Computed values

VWB4 [Pmmm] (uniaxial strain ∥ [100]: +1%) was studied in HSE06, where its electronic DOS in a window of about ±0.2 eV centered on the Fermi energy equals 0.307 states/eV per atom, its strain energy per atom equals 1.591 meV/atom and its applied uniaxial stress (σ > 0 for tension) equals 6.048 GPa.

Within EV93, Pd4Ni4Pt [I4/mmm] is found to have an electronic DOS in a window of about ±0.2 eV centered on the Fermi energy of 1.448 states/eV per atom, a spin polarisation of the electronic states near the Fermi level of -78.11 % and a highest spin magnetic moment among all atomic sites of 0.861 Bohr magnetons.

indium monoantimonide [P-6m2] (fixed InBi cell) was studied in r2SCAN, where its electronic DOS in a window of about ±0.2 eV centered on the Fermi energy equals 0.534 states/eV per atom and its average Fermi velocity equals 9.608 10⁵ m/s.

D022 vanadium trialuminide [I4/mmm] (+1% biaxial strain parallel to (110)) was studied in HSE06, where its electronic DOS in a window of about ±0.2 eV centered on the Fermi energy equals 0.118 states/eV per atom, its strain energy per atom equals 2.961 meV/atom and its mean in-plane stress (negative in compression) equals 3.266 GPa.

Within TPSS, BaAg2As2 [I4/mmm] (uniaxial strain ∥ [001]: +1.6%) is found to have an electronic DOS in a window of about ±0.2 eV centered on the Fermi energy of 0.407 states/eV per atom, a strain energy per atom of 0.817 meV/atom and an applied uniaxial stress (σ > 0 for tension) of 0.704 GPa.

Within r2SCAN, V2Pd3 [I4/mmm] (uniaxial strain ∥ [110]: -3%) is found to have an electronic DOS in a window of about ±0.2 eV centered on the Fermi energy of 0.962 states/eV per atom, a strain energy per atom of 4.546 meV/atom and an applied uniaxial stress (σ > 0 for tension) of -3.145 GPa.

Within PBEsol, RhAs [Pnma] (-1.6% uniaxial strain along [001]) is found to have an electronic DOS in a window of about ±0.2 eV centered on the Fermi energy of 0.475 states/eV per atom, a strain energy per atom of 1.929 meV/atom and an applied uniaxial stress (σ > 0 for tension) of -2.465 GPa.

RuNi6Cu [P4/mmm] was studied in OFR2, where its electronic DOS in a window of about ±0.2 eV centered on the Fermi energy equals 1.412 states/eV per atom, its spin polarisation of the electronic states near the Fermi level equals -15.27 % and its highest spin magnetic moment among all atomic sites equals 0.742 Bohr magnetons.

TaMnAl2 [P4/mmm] was studied in LDA, where its electronic DOS in a window of about ±0.2 eV centered on the Fermi energy equals 0.592 states/eV per atom, its spin polarisation of the electronic states near the Fermi level equals -50.83 % and its highest spin magnetic moment among all atomic sites equals 1.772 Bohr magnetons.

Within HSE06, NbWMo2 [Fm-3m] is found to have an electronic DOS in a window of about ±0.2 eV centered on the Fermi energy of 0.386 states/eV per atom and an average Fermi velocity of 8.743 10⁵ m/s.

In2CoNiSn2 [R3m] (+1.6% biaxial strain parallel to (11-20), zero out-of-plane strain) was studied in r2SCAN, where its electronic DOS in a window of about ±0.2 eV centered on the Fermi energy equals 0.572 states/eV per atom, its strain energy per atom equals 6.650 meV/atom and its mean in-plane stress (negative in compression) equals 3.380 GPa.

MgMnPt2N [P4/mmm] was studied in LDA (remark: not the ground state), where its electronic DOS in a window of about ±0.2 eV centered on the Fermi energy equals 0.637 states/eV per atom, its spin polarisation of the electronic states near the Fermi level equals 13.26 % and its highest spin magnetic moment among all atomic sites equals 2.123 Bohr magnetons.

LiMgPdSn-type MnFeCoGa (+0.75% biaxial strain parallel to (001)) was studied in PBEsol, where its electronic DOS in a window of about ±0.2 eV centered on the Fermi energy equals 1.007 states/eV per atom, its average Fermi velocity equals 1.042 10⁵ m/s, its spin polarisation of the electronic states near the Fermi level equals 90.68 %, its highest spin magnetic moment among all atomic sites equals 2.432 Bohr magnetons, its strain energy per atom equals 0.164 meV/atom and its mean in-plane stress (negative in compression) equals 0.779 GPa.

SnZrS2Se2 [C2/m] was studied in optB88-vdW, where its electronic DOS in a window of about ±0.2 eV centered on the Fermi energy equals 0.235 states/eV per atom.

Hf3Mn2Pd [P4/mmm] (-1% biaxial strain parallel to (110)) was studied in r2SCAN, where its electronic DOS in a window of about ±0.2 eV centered on the Fermi energy equals 0.381 states/eV per atom and its mean in-plane stress (negative in compression) equals -2.876 GPa.

Within r2SCAN+rVV10, Hf5Bi4 [I4/m] (-0.8% biaxial strain parallel to (001)) is found to have an electronic DOS in a window of about ±0.2 eV centered on the Fermi energy of 1.002 states/eV per atom.

AuAgCu2In2 [P3m1] was studied in revTPSS, where its electronic DOS in a window of about ±0.2 eV centered on the Fermi energy equals 0.233 states/eV per atom.

Within r2SCAN, PdInSn [R3m] is found to have an electronic DOS in a window of about ±0.2 eV centered on the Fermi energy of 0.419 states/eV per atom and an average Fermi velocity of 7.662 10⁵ m/s.

Within BLYP, YO3 [Cmcm] is found to have an electronic DOS in a window of about ±0.2 eV centered on the Fermi energy of 0.168 states/eV per atom.

CrB3 [R-3m] was studied in PBEsol, where its electronic DOS in a window of about ±0.2 eV centered on the Fermi energy equals 0.362 states/eV per atom.

V3Al [Pm-3n] (+1% biaxial strain in the (001) plane) was studied in r2SCAN, where its electronic DOS in a window of about ±0.2 eV centered on the Fermi energy equals 1.582 states/eV per atom and its mean in-plane stress (negative in compression) equals -0.353 GPa.

CoNiCu4Al4 [Cm] (uniaxial strain ∥ [001]: -1%) was studied in PBEsol, where its electronic DOS in a window of about ±0.2 eV centered on the Fermi energy equals 0.548 states/eV per atom, its strain energy per atom equals 0.579 meV/atom and its applied uniaxial stress (σ > 0 for tension) equals -1.246 GPa.

Within vdW-DF-cx, Ba2Ag3Se2Te2 [I4/mmm] is found to have an electronic DOS in a window of about ±0.2 eV centered on the Fermi energy of 0.153 states/eV per atom.

SrAu3Ge [P4/nmm] was studied in r2SCAN+rVV10+SOC, where its electronic DOS in a window of about ±0.2 eV centered on the Fermi energy equals 0.429 states/eV per atom.